LaCu3Ni4O12 (Im-3); r²SCAN; magnetic moment per atom: 0.20 Bohr magnetons per atom
Mg3Al4Mo(HPO4)4(PO4)4·8H2O (No. 1); r²SCAN; magnetic moment per atom: 0.05 Bohr magnetons per atom
Pr2Pd21P6 (Fm-3m); r²SCAN (remark: 4f moments left out); magnetic moment per atom: 0.00 Bohr magnetons per atom
ZrZnGa2 (P4/mmm); r²SCAN; magnetic moment per atom: 0.00 Bohr magnetons per atom
LiPt7 (No. 225); LDA; magnetic moment per atom: 0.00 Bohr magnetons per atom
Ru3Pt (P-6m2); r²SCAN; magnetic moment per atom: 0.00 Bohr magnetons per atom
Hf2NbPb (P4/mmm); r²SCAN; magnetic moment per atom: 0.00 Bohr magnetons per atom
TlAlS (No. 157); r²SCAN+rVV10; magnetic moment per atom: 0.00 Bohr magnetons per atom
TiV2O4 (No. 2); r²SCAN+U; magnetic moment per atom: 0.00 Bohr magnetons per atom
Sb3AsTe6 (No. 11); r²SCAN+rVV10; magnetic moment per atom: 0.00 Bohr magnetons per atom
Nd11Ir4In9 (Cmmm); r²SCAN (remark: 4f moments left out); magnetic moment per atom: 0.00 Bohr magnetons per atom
Ca5Dy3Mn3Ti5O24 (No. 1); HSE06 (remark: 4f moments left out); magnetic moment per atom: 0.30 Bohr magnetons per atom
CeCu4Al (No. 65); r²SCAN; magnetic moment per atom: 0.00 Bohr magnetons per atom
Li2Pd2H (No. 123); r²SCAN; magnetic moment per atom: 0.00 Bohr magnetons per atom
ilmenite-type MgMnO3; r²SCAN+U+rVV10; magnetic moment per atom: 0.60 Bohr magnetons per atom
KCdSb (No. 129); r²SCAN+rVV10; magnetic moment per atom: 0.00 Bohr magnetons per atom
Cs2In7Sb (No. 99); r²SCAN+rVV10; magnetic moment per atom: 0.00 Bohr magnetons per atom
Hf4CN3 (No. 166); r²SCAN+rVV10; magnetic moment per atom: 0.00 Bohr magnetons per atom
La6UO12 (No. 148); r²SCAN+rVV10; magnetic moment per atom: 0.00 Bohr magnetons per atom
Ba2Cu2Ga (No. 166); r²SCAN (remark: the magnetic order is undecided); magnetic moment per atom: 0.07 Bohr magnetons per atom
Zn3SeS2 (P3m1); r²SCAN+rVV10; magnetic moment per atom: 0.00 Bohr magnetons per atom
D022 NbPd3 (No. 139); PBEsol; magnetic moment per atom: 0.00 Bohr magnetons per atom
TaNb2Be9 (No. 166); r²SCAN; magnetic moment per atom: 0.00 Bohr magnetons per atom
Zr26PtP27 (No. 225); PBEsol; magnetic moment per atom: 0.00 Bohr magnetons per atom
MgCu7Al5 (No. 44); r²SCAN; magnetic moment per atom: 0.00 Bohr magnetons per atom
EuInN (No. 63); r²SCAN; magnetic moment per atom: 2.32 Bohr magnetons per atom
low-temperature LaIr2Si2; r²SCAN; magnetic moment per atom: 0.00 Bohr magnetons per atom
layered LiMoO2 (No. 166); r²SCAN; magnetic moment per atom: 0.00 Bohr magnetons per atom
Mg2TeCl2 (R-3m); HSE06+D3; magnetic moment per atom: 0.00 Bohr magnetons per atom
Ni4Si (I4/m); r²SCAN (remark: the magnetic order is undecided); magnetic moment per atom: 0.00 Bohr magnetons per atom
Sc2Rh6P (No. 225); r²SCAN; magnetic moment per atom: 0.00 Bohr magnetons per atom
Gd3Au2In3 (P-62m); r²SCAN+rVV10 (remark: the magnetic order is undecided); magnetic moment per atom: 0.00 Bohr magnetons per atom